Calculated properties

| Formula | System | Theory | Remark | Result |
|---|---|---|---|---|
| Cu interstitial in a-Zn2SiO4 | in charge state +1, mean value across supercells | DD-PBE0 on r2SCAN geometries | not checked against measurements; a learned potential made the glass | E_m for migration 10 Å away from the lowest-energy site 1.37 eV |
| Ge(001)–Al2O3 interface | O atom (bonded to 2 Ge at 1.78 to 1.80 Å with an angle of 136°; 0.2 Å into the amorphous Al2O3 from the interface) in a stack | PBEsol ΔSCF on HSE06 geometries | atoms' shifts narrowly missed their lab check; one small model of the interface | O 1s core-electron binding energy shift (ΔCEBE), with the a-Al2O3 interior average set to zero -0.84 eV; initial-state shift ΔE_B of the O 1s level relative to its mean in the interior of the amorphous Al2O3 0.68 eV; final-state term of ΔE_B(O 1s) relative to the mean line inside the a-Al2O3 -1.52 eV |
| one Na atom on free-standing pristine monolayer 1H-MoSe2 | at the transition state for passing through | r2SCAN+rVV10 | - | d_⊥ from the sheet mid-plane 0.25 angstrom; QTAIM charge of Na 0.77 e; atomic moment of sodium by Hirshfeld analysis 0.01 Bohr magnetons; net magnetic moment (spin) 1 Bohr magnetons; nearest-neighbor Na–Mo distance 2.39 angstrom; nearest-neighbor Na–Se distance 2.45 angstrom |
| gas-phase dissociation Y(EtCp) → Y + EtCp | - | B2GP-PLYP-D3(BJ)//ωB97X-D3(BJ) | not checked against measurements; a ground state's spin is unsure; an atom's spin-orbit lowering may be too small | bond dissociation energy at 0 K 4.18 eV |